Compound & Case & Theory & Remark & Result \\
\hline
methylated amorphous SiO2 (a model of SiOCH), with 2.8 Si-CH3 and 1.4 OH per nm² & reaction O-[C3H9Si]* + Al(iBu)3 → O-Al(iBu)2* + [C3H9Si]iBu (Al(iBu)3 = triisobutylaluminium) at a full inhibitor layer of (dimethylamino)trimethylsilane (bound by SiMe3(NMe2) + H* → SiC3H9* + C2H7N; 0.7 per nm²), 1.45 nm² cell & r2SCAN+rVV10 & not checked against measurements; one patch of a glass that a learned potential made; the slab may have a lower form & E$_{TS}$ relative to the separated reactants 1.00 eV; activation barrier from the adsorbed state 1.83 eV; reaction energy before product desorption, relative to the separated reactants -1.20 eV; ΔE$_{rxn}$ (separated reactants → separated products) -0.69 eV \\
amorphous Ta$_2$O$_5$ with 4.7 OH per nm², carrying the product of O-H* + MoOF$_4$ → O-MoOF$_3$* + HF & H2 adsorbed, 1.27 nm² cell & ωB97M-V//r2SCAN+rVV10 & not checked against measurements; one patch of a glass that a learned potential made; the precursor's own reaction is doubtful; the slab has a lower form & non-dissociative adsorption energy (negative if bound) -0.08 eV \\
bare W(110) surface & triisobutylaluminium adsorbed on a full inhibitor layer of (dimethylamino)trimethylsilane (bound by SiMe3(NMe2) → SiC5H14N* + ½ H2; 2.0 per nm²), 1.48 nm² cell & transition-state theory on rev-vdW-DF2//r2SCAN+rVV10 & not checked against measurements; with estimated vibrations & log10[k$_{des}$,mol (s⁻¹)] at 150 °C 12.1 \\
amorphous Si3N4 with 4.3 NH2 and 4.3 NH per nm², carrying the product of N-H* + CoCp2 → N-Co(C5H5)* + CpH & reaction Co(C5H5)* + H2 → CoH(C5H5)* + H* (with that H on an atom that held the fragment), 1.16 nm² cell, gas at 10 Pa & transition-state theory on optB88-vdW//r2SCAN+rVV10 & not checked against measurements; a bond of the adsorbed molecule is much longer than in the gas; includes a rearrangement of the surface; its edge-sharing tetrahedra may be unusually reactive; one patch of a glass that a learned potential made; the precursor's own reaction is doubtful; the product can fall back, so it assumes a further step that takes 1 s; the reference surface relaxed to a lower form; the slab has a lower form & log10 of the net rate per site in s⁻¹ at 150 °C, for this reaction in the absence of competing ones -6.9; log10 of the net rate per site in s⁻¹ at 250 °C, for this reaction in the absence of competing ones -7.6; log10 of the net rate per site in s⁻¹ at 350 °C, for this reaction in the absence of competing ones -8.1; log10 of the net rate per site in s⁻¹ at 450 °C, for this reaction in the absence of competing ones -8.5 \\
bare Cu(111) surface & HfCl4 adsorbed on a full inhibitor layer of butanoic acid (bound by nPrCOOH → C4H7O2* + ½ H2; 6.1 per nm²), 1.48 nm² cell, gas at 10 Pa & transition-state theory on r2SCAN+rVV10 & not checked against measurements; with estimated vibrations & log10(θ) at adsorption-desorption equilibrium for the intact molecule, 250 °C, reactions ignored -10.0 \\
bare Co(0001) & reaction Ru(acac)3 → C15H20O6Ru* + H* (by C-H scission; Ru(acac)3 = tris(acetylacetonato)ruthenium), 1.47 nm² cell, gas at 10 Pa & transition-state theory on r2SCAN+rVV10 & this method missed its lab check on sticking probabilities; a higher saddle may lie on the way; with estimated vibrations & common logarithm of the rate coefficient for the reverse process (per second) at 250 °C 6.2; log10 of the fraction of impinging molecules that react at 250 °C 0.0 \\
bare Mo(110) surface & reaction C12H28NSi* → CH2* + C11H26NSi* at a full inhibitor layer of (dimethylamino)dimethyl(octyl)silane (bound by SiMe2(nOct)(NMe2) → SiC12H28N* + ½ H2; 2.6 per nm²), 1.54 nm² cell & transition-state theory on rev-vdW-DF2//r2SCAN+rVV10 & r2SCAN+rVV10 missed its lab check on layers' densities and losses; an unconfirmed saddle; faster ways of decomposing weren't searched; the product can fall back, so it assumes a further step that takes 1 s; the products may lie far above their lowest places; with estimated vibrations & log10 of the net rate per site in s⁻¹ at 150 °C, for this reaction in the absence of competing ones -3.2; log10 of the net rate per site in s⁻¹ at 250 °C, for this reaction in the absence of competing ones -2.6; log10 of the net rate per site in s⁻¹ at 350 °C, for this reaction in the absence of competing ones -2.2; log10 of the net rate per site in s⁻¹ at 450 °C, for this reaction in the absence of competing ones -1.9 \\
amorphous Al$_2$O$_3$ with 7.2×10¹⁴ OH/cm² & WOCl4 adsorbed on a full inhibitor layer of aniline (bound by aniline + OH* → C6H6N* + H2O; 4.5 per nm²), 1.11 nm² cell & rev-vdW-DF2//r2SCAN+rVV10 & not checked against measurements; one patch of a glass that a learned potential made; the slab has a lower form & non-dissociative adsorption energy (negative if bound) -0.47 eV \\
bare Ru(0001) & reaction RuO4 → RuO3* + O* at a full inhibitor layer of benzenethiol (bound by PhSH → C6H5S* + ½ H2; 1.9 per nm²), less one molecule per cell,, 1.57 nm² cell, gas at 10 Pa & transition-state theory on optB88-vdW//r2SCAN+rVV10 & not checked against measurements; from a constrained structure, not a true saddle; its electronic state is in doubt; with estimated vibrations & log10 of the net rate per site in s⁻¹ at 150 °C, for this reaction in the absence of competing ones 4.3; log10 of the net rate per site in s⁻¹ at 250 °C, for this reaction in the absence of competing ones 4.3; log10 of the net rate per site in s⁻¹ at 350 °C, for this reaction in the absence of competing ones 4.2 \\
amorphous HfO$_2$ with 6.7×10¹⁴ OH/cm² & H2O adsorbed on a full inhibitor layer of 1-octanethiol (bound by OctSH + OH* → C8H17S* + H2O; 4.2 per nm²), 1.19 nm² cell & r2SCAN+rVV10 & one patch of a glass that a learned potential made & minimum O(molecule)–Hf(surface) distance 2.31 Å; minimum H(molecule)–O(surface) distance 1.75 Å; minimum H(molecule)–S(surface) distance 2.61 Å; Bader net charge of the adsorbate -0.01 e \\
bare C54-TiSi2(001) & reaction C2H5O* → C2H5* + O* at a full inhibitor layer of ethanol (bound by EtOH → C2H5O* + H*; 5.1 per nm²), 1.57 nm² cell & optB88-vdW//r2SCAN+rVV10 & r2SCAN+rVV10 missed its lab check on layers' densities and losses; other bonds change too; the products may lie far above their lowest places; the slab has a lower form & ΔE$_{rxn}$ (adsorbed products) 0.17 eV \\
bare Rh(111) surface & reaction [C4H9S]* + Ru(EtCp)2 → EtCp* + [C4H9S]Ru(EtCp) (Ru(EtCp)2 = bis(ethylcyclopentadienyl)ruthenium) at a full inhibitor layer of butanethiol (bound by BuSH → C4H9S* + ½ H2; 7.0 per nm²), 0.99 nm² cell, gas at 10 Pa & transition-state theory on rev-vdW-DF2//r2SCAN+rVV10 & not checked against measurements; a structure isn't fully relaxed; a surface atom is drawn up, over an unknown barrier; an inhibitor lifts off the surface, over an unknown barrier; from a constrained structure, not a true saddle; its electronic state is in doubt; r2SCAN+rVV10's magnetism here may be an artefact; the final products' energy is unknown; with estimated vibrations & log10 of the net rate per site in s⁻¹ at 150 °C, for this reaction in the absence of competing ones -54.5; log10 of the net rate per site in s⁻¹ at 250 °C, for this reaction in the absence of competing ones -44.4; log10 of the net rate per site in s⁻¹ at 350 °C, for this reaction in the absence of competing ones -37.4 \\
rutile SnO$_2$(110), hydroxylated (terminal OH: 4.7 nm⁻², bridging OH: 4.7 nm⁻²) & reaction O-H* + MoF6 → O-MoF5* + HF, 1.29 nm² cell & rev-vdW-DF2//r2SCAN+rVV10 & r2SCAN+rVV10 missed its lab check on barriers; a lower path may exist; a proton moves first, over the path's highest saddle; other bonds change too; sensitive to the slab's thickness & transition-state energy (relative to the separated reactants, after a proton's move) -0.61 eV \\
Si(100)-(2×1), with one NH2 and one H on each dimer, and every NH2 on the same side of the row & MoOCl4 adsorbed, 1.18 nm² cell & transition-state theory on HSE06-D3(BJ)//r2SCAN+rVV10 & not checked against measurements; an electron probably moves on adsorption & Arrhenius E$_a$ for molecular desorption at 250 °C 1.60 eV; log10[k$_{des}$,mol (s⁻¹)] at 150 °C -1.9; log10[k$_{des}$,mol (s⁻¹)] at 250 °C 1.7; log10[k$_{des}$,mol (s⁻¹)] at 350 °C 4.2; log10[k$_{des}$,mol (s⁻¹)] at 450 °C 6.0 \\
hydroxylated hexagonal La2O3(0001), with 10.0 OH per nm² & reaction [C4H9S]* + MoCl5 → Cl* + [C4H9S]MoCl4 at a full inhibitor layer of butanethiol (bound by BuSH + OH* → C4H9S* + H2O; 5.8 per nm²), 1.20 nm² cell, gas at 10 Pa & transition-state theory on r2SCAN+rVV10 & not checked against measurements; a higher saddle may lie on the way; an unconfirmed saddle; other bonds change too; the slab has a lower form; the surface has many forms, and lower ones may exist; with estimated vibrations & common logarithm of the rate coefficient for the reverse process (per second) at 400 °C -16.3 \\
wurtzite CoO(0001) with 5.7 bridging OH per nm² (a model of cobalt's native oxide) & tricarbonyl(trimethylenemethane)ruthenium adsorbed on a full inhibitor layer of butanethiol (bound by BuSH + OH* → C4H9S* + H2O; 5.7 per nm²), less one molecule per cell,, 1.40 nm² cell, gas at 10 Pa & transition-state theory on rev-vdW-DF2//r2SCAN+rVV10 & not checked against measurements; this method nearly closes the oxide's gap; with estimated vibrations & log10(θ) at adsorption-desorption equilibrium for the intact molecule, 250 °C, reactions ignored -10.5 \\